First-principles data

optB88-vdW//rev-vdW-DF2 gives the reaction Co(tmeda)Cl2* → Co(tmeda)Cl* + Cl* on Co(0001) (tmeda: tetramethylethylenediamine) (remark: the same calculation in rev-vdW-DF2 missed its lab check; the path may not begin at the reactant's pose; it probably has a faster way to split; no saddle was found on the path; further bonds break past the saddle) a barrier along the proposed path, relative to the gas-phase reactant of -3.01 eV.
r2SCAN+rVV10//rev-vdW-DF2 gives the reaction Si2H6* → 2 SiH3* on Ni/Si-terminated NiSi(111) precovered with 1.9 (EtCp) per nm² (A = 1.54 nm²) (remark: the same calculation in rev-vdW-DF2 missed its lab check on clean surfaces' barriers; the barrier may be far too high, as the top wasn't joined to the reactant; any barrier to entering the layer is left out; no saddle, as the path falls straight to the products) a barrier along the proposed path, relative to the gas-phase reactant of -0.20 eV.
RPBE//rev-vdW-DF2 predicts that the reaction AlH(CH3)2* → AlH(CH3)* + CH3* on Al-terminated γ-TiAl(110) precovered with 3.7 CH3CH(CH3)O per nm² (A = 1.37 nm²) (remark: the layer rearranges into a higher form than its reference, and a lower one may exist; the search may have missed a lower arrangement of the layer; the barrier may be far too high, as the top wasn't joined to the reactant; any barrier to entering the layer is left out; no saddle, as the path falls straight to the products; further bonds break past the saddle) has a barrier along the proposed path, relative to the gas-phase reactant of 0.79 eV.
RPBE//rev-vdW-DF2 predicts that the reaction NiCp(NO)* → Ni(Cp)* + NO* on Ni-terminated δ-Ni2Si(100) (axes b < a < c) precovered with 4.8 I per nm² (A = 1.05 nm²) (remark: no saddle was found on the path) has a barrier along the proposed path, relative to the gas-phase reactant of 0.92 eV.
optB88-vdW//rev-vdW-DF2 gives the reaction Ru(dmbd)(CO)3* → Ru(CO)3* + dmbd* on Al-terminated RuAl(100) precovered with 22.3 Ru per nm² (1.61 nm² cell, dmbd: 2,3-dimethylbutadiene) (remark: the same calculation in rev-vdW-DF2 missed its lab check on clean surfaces' barriers; the surface itself rearranges; the layer rearranges into a higher form than its reference, and a lower one may exist; the search may have missed a lower arrangement of the layer; no saddle was found on the path) a barrier along the proposed path, relative to the gas-phase reactant of -5.03 eV.
RPBE//rev-vdW-DF2 gives the conversion of surface-bound BH₃ to surface-bound BH₂ and one H adatom on Ir(111) with acac preadsorbed at an areal density of 3.1 nm⁻² (1.61 nm² cell, acac: acetylacetonate) (remark: the layer has a lower arrangement that the search missed; the search may have missed a lower arrangement of the layer; any barrier to entering the layer is left out; no saddle was found on the path; further bonds break past the saddle; the top lies below the separated reactants or products) a barrier along the proposed path, relative to the gas-phase reactant of -1.60 eV.
optB88-vdW//rev-vdW-DF2 gives the reaction Al(CH3CH(CH2)CH3)3* → Al(CH3CH(CH2)CH3)2* + CH3CH(CH2)CH3* on Al-terminated θ-CuAl2(001) precovered with 1.1 iPr-amd per nm² (1.83 nm² cell, iPr-amd: N,N'-diisopropylacetamidinate) (remark: the same calculation in rev-vdW-DF2 missed its lab check on clean surfaces' barriers; the layer rearranges into a higher form than its reference, and a lower one may exist; the barrier may be far too high, as the top wasn't joined to the reactant; any barrier to entering the layer is left out; no saddle, as the path falls straight to the products) a barrier along the proposed path, relative to the gas-phase reactant of -0.57 eV.
rev-vdW-DF2 gives dissociation of adsorbed SiH₃CH₃ into SiH₂CH₃* and H* on Si-terminated MoSi₂(112) (tetragonal phase) bearing 6.5 CH₃ per nm² (A = 1.24 nm²) (remark: this method missed its lab check on clean surfaces' barriers; the layer has a lower arrangement that the search missed; the barrier may be far too high, as the path may not begin at the reactant's lowest pose; the surface itself rearranges; counts from the reactant's rearranged layer; the top may be too high, as its layer is in a higher form than the reactant's; may include a further rebuilding of the surface; the barrier may be far too high, as the top wasn't joined to the reactant; no saddle, as the path falls straight to the products) a barrier along the proposed path, relative to the gas-phase reactant of 0.46 eV.
rev-vdW-DF2 predicts that O₃(ads) → O₂(ads) + O(ads) on Ru(101̄5) at an O precoverage of 8.9 nm⁻² (A = 1.35 nm²) (remark: this method missed its lab check on clean surfaces' barriers; the layer rearranges into a higher form than its reference, and a lower one may exist; the search may have missed a lower arrangement of the layer; the barrier may be far too high, as the top wasn't joined to the reactant; any barrier to entering the layer is left out; no saddle, as the path falls straight to the products) has a barrier along the proposed path, relative to the gas-phase reactant of -2.22 eV.